Simulation summary

Q: What does r²SCAN+SOC give for a (110) slab of RuIr5Ga4 in P4/mmm (film 8.0 angstroms in thickness)?
A: The density of electronic states g(E) within roughly 0.2 eV on either side of the Fermi level is 0.613 states/eV per atom.